Simulation summary

r2SCAN gives an O atom (of a hydroxyl; neighbours In at 2.26 Å (which has 6 O), In at 2.30 Å (5 O), In at 2.33 Å (6 O); H at 1.007 Å; 1.01 Å from the defect) at interstitial H (charge +1; as a hydroxyl; nearest metals In at 2.6 Å, In at 2.7 Å, In at 2.8 Å, In at 2.9 Å and In at 3.0 Å) in amorphous indium zinc oxide with an atomic In:Zn ratio of 5:1 (remark: not checked against measurements; a learned potential made the glass; without the cell's charged background, about 0.2 eV higher per unit of positive charge; with the core hole its sign may differ) an initial-state O 1s binding-energy shift (relative to its element's mean in the defect-free film) of 0.74 eV and an initial-state O 1s binding-energy shift (relative to the same atom without the defect) of 1.16 eV.

HSE06 predicts that Hf-site Mg in HfO₂ [Pca2₁] (net magnetization 0 μB (q = 0), 1 μB (q = -1)) (remark: one charge is never the lowest (negative U); from an extrapolated curve; such values missed their lab check) has a relaxation energy (charge 0, from the geometry of charge -1) of 3.06 eV.

ωB97M-V gives the gas-phase reaction Bi(iPr)3 → BiH(iPr)2 + propene (remark: not checked against measurements) an activation enthalpy at 298 K (one step) of 232.9 kJ/mol, a Gibbs energy of activation at 298 K and 1 bar (one step) of 231 kJ/mol, a Gibbs energy of activation at 500 K and 1 bar (one step) of 230 kJ/mol, a Gibbs energy of activation at 700 K and 1 bar (one step) of 230 kJ/mol and an activation entropy at 298 K and 1 bar (one step) of 6 J/(mol K).

r²SCAN ΔSCF on HSE06 geometries gives a Ga atom (bonded to 3 N at 1.92 to 1.94 Å and 1 O at 2.01 Å; bonded to the added O; 0.8 Å into the GaN from the interface at the Ga face (0001) of GaN) at a Ga dangling bond (backed by three N) with added OH (charge 0; 0.4 Å into the amorphous SiO2 from the interface at the Ga face (0001) of GaN) in a stack of SiO2 on the polar faces of GaN (remark: atoms' shifts narrowly missed their lab check; one small model of the interface) a core-level Ga 2p binding-energy shift (relative to the mean line inside the GaN without the defect) of 0.46 eV.

r2SCAN gives tetragonal (P42/nmc) ZrO2 with Al on 12.5% of the cation sites and compensating vacancies on 3.12% of the O sites, with the dopants clustered on neighbouring sites (stress-free, Zr28Al4O62 cell) (remark: the same calculation in r2SCAN+rVV10 missed its lab check) an energy relative to the polar Pca21 phase of -10.3 meV per formula unit.

RPBE gives a single manganese adatom on copper (111) subjected to 3% in-plane biaxial compression (remark: not checked against measurements) a hopping diffusion barrier in the easiest direction of 0.020 eV.

r2SCAN predicts that an O atom (bonded to 3 Ga; 3.53 Å from the defect) at interstitial H (charge -1; as H on metal; nearest metals Ga at 1.5 Å, Ga at 2.3 Å, Ga at 2.9 Å, Ga at 3.3 Å and In at 3.4 Å) in amorphous indium gallium oxide with an atomic In:Ga ratio of 1:5 (remark: such values missed their lab check; a learned potential made the glass; usually not the lowest form at this charge) has a quadrupole coupling C_Q of ¹⁷O of 4.97 MHz and a field-gradient asymmetry η of 0.49.

LAK ΔSCF on r²SCAN geometries predicts that a Ga atom (with a share of the trapped electrons; neighbours O at 1.87, 1.91 and 1.93 Å; nearest metal Zn at 2.51 Å; 1.66 Å from the defect) at an O vacancy (charge 0; the missing O was bonded to 1 Ga and 3 Zn; nearest metals Zn at 1.4 Å, Ga at 1.7 Å, Zn at 1.9 Å, Zn at 2.4 Å and Zn at 3.4 Å) in amorphous gallium zinc oxide with an atomic Ga:Zn ratio of 1:2 (remark: not checked against measurements; a learned potential made the glass) has a core-level Ga 2p binding-energy shift (relative to its element's mean in the defect-free film) of -0.55 eV.

harmonic transition-state theory on r²SCAN+rVV10//rev-vdW-DF2 gives the bond-breaking step H₂O* → OH* + hydrogen adatom on ruthenium (101̄5) with a preadsorbed C₂H₅ density of 5.9 nm⁻² (slab cell with a surface area of 1.35 nm²) (remark: the same calculation in rev-vdW-DF2 missed its lab check on clean surfaces' barriers; the layer has a lower arrangement that the search missed; the search may have missed a lower arrangement of the layer) a log10 of the forward rate constant in s⁻¹ (200 °C) of 7.7, a log10 of the forward rate constant in s⁻¹ (300 °C) of 8.4 and a log10 of the forward rate constant in s⁻¹ (400 °C) of 8.9.

r2SCAN predicts that a complex of added oxygen and a trivalent silicon center (back-bonded to three C) near the interface in structural model 3 of SiO₂-covered polar-face 4H-SiC (0.7 Å from the SiO₂/4H-SiC(0001) Si-face interface (interface 1), on the 4H-SiC side) (remark: one site in one model; one charge is only metastable; a lower structure may be missing; the passivant also bonds to other atoms; the defect moves or rebonds away from this site; the same calculation in HSE06 missed its lab check) has a transition level above valence band of 4H-SiC (+1/0) of -0.42 eV.

r²SCAN on HSE06 geometries predicts that Al on In's site next to Al on In's site in bixbyite In2O3 [Ia-3] (charge +1, spin 1/2, on the In site with 6 O at a mean 2.18 Å and the In site with 6 O at a mean 2.19 Å, about C1 symmetry, nucleus: Al with 5 O at 1.84 to 1.95 Å, part of the defect, 2.85 Å from the atom with the most spin) has a quadrupole coupling eQVzz/h of ²⁷Al of 6.00 MHz and a net spin on the atom (in its Voronoi cell) of -0.002 electrons.

harmonic transition-state theory on rev-vdW-DF2 predicts that breakdown of O₂ already adsorbed on mixed hafnium/nitrogen-terminated HfN(100) into 2 adsorbed oxygen atoms (remark: this method missed its lab check on barriers; no saddle was found on the path) has a log10 of the forward rate constant in s⁻¹ (200 °C) of 13.0, a log10 of the forward rate constant in s⁻¹ (300 °C) of 13.1, a log10 of the forward rate constant in s⁻¹ (400 °C) of 13.1, a log10 of the backward rate constant in s⁻¹ (300 °C, per site at unit coverages) of -14.1 and a log10 of the reaction probability per collision from the gas (300 °C) of 0.0.

r²SCAN ΔSCF on r²SCAN+rVV10 geometries gives an F atom (bonded to Al of the surface) of reacted WF6 (split into F5W (on Al and O) and F (on Al)) on bare amorphous Al2O3 (coverage 0.90 per nm²) (remark: its lab check passed, but had no case like this; one small patch, and a learned potential made the glass; other products may be lower) a core-level F 1s binding energy (from the vacuum level of the adsorbate-free surface, calibrated to one measured line) of 690.54 eV.

r²SCAN+rVV10//rev-vdW-DF2 gives SiH2Cl adsorbed on Si-terminated CoSi2(111) precovered with 2.7 Me-amd per nm² (1.49 nm² cell, Me-amd: N,N'-dimethylacetamidinate) (remark: the same calculation in rev-vdW-DF2 missed its lab check on clean surfaces; the layer has a lower arrangement that the search missed) a formation energy (against SiH4(g), HCl(g) and H2(g)) of -2.24 eV.

rev-vdW-DF2 gives the reaction Sc(Me-amd)3* → Sc(Me-amd)2* + Me-amd* on Sc/Si-terminated ScSi(010) (axes c < a < b) (Me-amd: N,N'-dimethylacetamidinate) (remark: this method missed its lab check; DFT didn't follow the whole path) an activation barrier from the adsorbed reactant of 0.88 eV and an energy of the transition state relative to the gas-phase reactant of -3.17 eV.

HSE06 gives a complex of Al-site Zr and Al-site Si in wurtzite AlN [P6₃mc] (charge 0, spin 1, about C1 symmetry, nucleus: Al with 4 N at 1.87 to 1.92 Å, 2.88 Å from the atom with the most spin) (remark: the isotropic part lacks core polarization) a principal ²⁷Al hyperfine value (smallest in size) of 6.22 MHz, a principal ²⁷Al hyperfine value (middle in size) of 6.68 MHz and a principal ²⁷Al hyperfine value (largest in size) of 8.24 MHz.

r2SCAN gives Sb-doped Si₃Ge (P-4m2, 0.521% of Si sites substituted, 1.9×10²⁰ cm⁻³) (ordered alloy host, neutral dopants in a periodic supercell, site with 2 Si and 2 Ge neighbors, lattice fixed at undoped r2SCAN values, C_2v site) (remark: the same calculation in HSE06 missed its lab check; another form is close in energy, and other methods may prefer it) a change from spin-orbit coupling in the optical effective mass (undoped host with as many electrons in rigid bands) of 0.0 %.

r²SCAN-D4//ωB97X-D3(BJ) gives the ligand-exchange pathway from In(CH₃)F₂ + Al(CH₃)₃ to In(CH₃)₂F + Al(CH₃)₂F in the gas phase (remark: not checked against measurements) a reaction enthalpy at 298 K of -117.4 kJ/mol.

r2SCAN gives an extra Rh atom in amorphous Y2Si2O7 (charge +1, mean over cells' lowest sites) (remark: this method missed its lab check; a learned potential made the glass) a distance from Rh to its nearest atom of 2.04 Å.

r2SCAN gives the P-4m2 phase of InAlP₂ in which zinc substitutes for 12.5% of the aluminum atoms (1.4×10²¹ dopants per cm³) (ordered alloy, periodically repeated neutral dopants, lattice constants fixed at the undoped r2SCAN values) (remark: not checked against measurements) a mean linear lattice strain if the cell were freed of -0.029 %, a lattice strain along c if the cell were freed of 0.043 %, a lattice strain perpendicular to c if the cell were freed of -0.065 %, a linear lattice strain per dopant density of -0.21 Å³ and a calculated change in the band gap from the dopants' lattice strain alone of -0.005 eV.

rev-vdW-DF2 predicts that an ordered monolayer of the alkyne C20H38 (R-C≡CH → RCC* + ½ H2, R = octadecyl) on bare (111)-oriented iridium surface (4.49 molecules per square nanometre, with 2 in the computational cell) (remark: this kind of calculation missed its lab check; such changes were mostly too negative) has a change in work function on coating of -2.22 eV.

DD-r²SCAN gives interstitial H in MgO [Fm-3m] (net spin 0 μB at charge +1 and 1 μB at charge 0) (remark: one charge is never the lowest (negative U)) a mass-weighted displacement ΔQ between the charge states (+1/0) of 2.28 amu^½ Å and a largest displacement of an atom between the charge states (+1/0) of 0.88 Å.

r²SCAN+rVV10 predicts that the band of the Si-O stretch of OH bonded to Si (mixed with the motion of the slab's own bonds; 3 modes per cell) at the reacting site before the step O-HfBr3* + H2O → O-HfBr2(OH)* + HBr (earlier: HfBr4 binds at O-H and loses Br as HBr) on (101) surface of α-cristobalite SiO₂ with 4.9 Q³ silanols/nm² (1.6 nm² per periodic cell) (remark: not checked against measurements) has an infrared intensity (per cell, field normal to the surface) of 34 km/mol.

HSE06 on r²SCAN geometries gives an H atom (of a hydroxyl; nearest O at 0.984 and 1.55 Å; its O has Ga at 1.92 Å (which has 5 O), Zn at 2.17 Å (5 O), Zn at 2.31 Å (5 O)) at interstitial H (charge -1; as a hydroxyl; nearest metals Ga at 2.5 Å, Zn at 2.5 Å, Ga at 2.5 Å, Ga at 2.5 Å and Ga at 2.7 Å) in amorphous In-Ga-Zn oxide (In:Ga:Zn = 1:4:1) (remark: such values missed their lab check, which had only other elements; a learned potential made the glass; metals trap two of the electrons, and in HSE06 such forms are almost never as stable as charge +1; includes a lasting rearrangement of the glass) a quadrupole coupling C_Q of ²H of 0.218 MHz and a field-gradient asymmetry η of 0.04.

RPBE on rescaled rev-vdW-DF2 geometries predicts that O migration (inward) at ZrSi₂(021) (Si termination) (axes c < a < b, the most weakly bound atom of an adsorbed layer of 9.8 O atoms/nm² (6 per cell), with the others left on the surface, from its most stable site up to 2.58 Å deep to that 2.58 to 5.16 Å deep) (remark: not checked against measurements; metastable, as a structure with a displaced host atom lies lower) has an overall barrier (without zero-point energy) of 2.45 eV.

optB88-vdW//rev-vdW-DF2 gives the reaction Ni(CH₂CHCH₂)₂(g) + 14/15 Si₃H₈(g) → NiSi₂(s) + 4/5 SiH₃CH₂CHCH₂(g) + 9/5 C₂H₄(g) + 29/15 H₂(g) (remark: this method missed its lab check, putting depositions too far uphill) an electronic reaction energy of -1.99 eV, a reaction free energy with each gas at 1 bar (200 °C) of -3.47 eV, a reaction free energy with each gas at 1 bar (300 °C) of -3.77 eV and a reaction free energy with each gas at 1 bar (400 °C) of -4.06 eV.

rev-vdW-DF2 gives Al(CH3CH(CH2)CH3)2(acac) adsorbed on the Al/Ru-terminated RuAl(110) surface (acac: acetylacetonate) a zero-point energy change on adsorption of -0.14 eV, a net Bader charge on the adsorbate of -1.25 e, a work function change on adsorption (one adsorbate per 1.77 nm²) of -0.65 eV and a highest harmonic wavenumber of the adsorbate of 3048 cm-1.

transition-state theory on rev-vdW-DF2//r²SCAN+rVV10 gives the reaction Cl* + H* → HCl(g) (recombinative desorption) at the two atoms of one dimer (Ge-Cl and Sn-H) on Cl-terminated Ge(001)-(2×1) except at the reaction site (in-plane supercell area 2.56 nm²) (remark: r2SCAN+rVV10 missed its lab check on barriers) a log10 of the rate constant of crossing the barrier in s⁻¹ (300 °C) of 3.6, a log10 of the rate constant of crossing the barrier in s⁻¹ (400 °C) of 5.0 and a log10 of the rate constant of crossing the barrier in s⁻¹ (500 °C) of 6.0.

ωB97M-V/SMD//B3LYP-D4 gives the aqueous reaction SiF3(CH=CH2) + H2O → CH2(=CH2) + SiF3(OH) (1 M in pure H2O, no dissociation, no explicit solvent waters) (remark: checked against only a few measurements) a Gibbs energy of reaction at 25 °C of -91.5 kJ/mol and an electronic energy of reaction of -78.8 kJ/mol.

G0W0@ωB97X-D3(BJ)//ωB97X-D3(BJ) gives gaseous PHEt (name: ethylhydridophosphorus) (remark: not checked against measurements) a binding energy of occupied level 7 (counted from the highest, with levels of like energy grouped) of 15.2 eV, a binding energy of occupied level 8 (counted from the highest, with levels of like energy grouped) of 15.8 eV, a binding energy of occupied level 9 (counted from the highest, with levels of like energy grouped) of 18.2 eV, a binding energy of occupied level 10 (counted from the highest, with levels of like energy grouped) of 18.8 eV, a binding energy of occupied level 11 (counted from the highest, with levels of like energy grouped) of 21.3 eV and a binding energy of occupied level 12 (counted from the highest, with levels of like energy grouped) of 24.7 eV.

HSE06 predicts that Si-site Bi in zircon-type ZrSiO₄ (remark: this method missed its lab check on levels) has a zero phonon line (electron capture at charge 0) of 3.58 eV, a relaxation energy (electron capture at charge 0) of 1.11 eV, a mean phonon energy (electron capture at charge 0) of 78 meV, a lower bound on the Huang Rhys factor (electron capture at charge 0) of 14.2, a classical barrier to nonradiative capture (electron capture at charge 0) of 1.38 eV and an emission peak if radiative (electron capture at charge 0) of 2.47 eV.

DD-PBE0 on HSE06 geometries gives Ga-site Co in wurtzite GaN (charge +1, spin 5/2, about C3v symmetry, nucleus: Co with 4 N at 1.90 to 1.91 Å, part of the defect and with the most spin) (remark: not checked against measurements) a quadrupole coupling eQVzz/h of ⁵⁹Co of 4.30 MHz.